Calculated properties

| compound | case | functional | remark | result |
|---|---|---|---|---|
| SiF4* → SiF3* + F* on Mo(321) precovered with 16.2 Si/nm² | 1.11 nm² cell | rev-vdW-DF2 | this method missed its lab check on clean surfaces' barriers | activation barrier from the adsorbed reactant 1.13 eV; energy of the transition state relative to the gas-phase reactant 0.89 eV |
| loss of one H atom from adsorbed NH2 to the Ru(10-15) surface, leaving NH* and H* | - | RPBE//rev-vdW-DF2 | - | activation barrier from the adsorbed reactant 1.33 eV |
| the reaction NHNH* → 2 NH* on Mo/N-terminated β-Mo2N(001) | - | RPBE//rev-vdW-DF2 | - | activation barrier from the adsorbed reactant 1.18 eV; energy of the transition state relative to the gas-phase reactant -1.37 eV |
| decomposition CHOH* → COH* + H* over Si-terminated IrSi(011), indexed with b < a < c | - | r2SCAN+rVV10//rev-vdW-DF2 | the same calculation in rev-vdW-DF2 missed its lab check | activation barrier from the adsorbed reactant 1.22 eV |